Simulation summary

Crystal, System, Theory, Remark, EV-referenced ε(+2/+1) of bixbyite In2O3 [eV], EV-referenced ε(+1/0) of bixbyite In2O3 [eV]
O vacancy near the amorphous-Al2O3/bixbyite-In2O3(001) interface, 7.3 Å into the bixbyite In2O3 from interface 1, TASK, one site in one model; the same calculation in HSE06 missed its lab check, 2.30, 2.22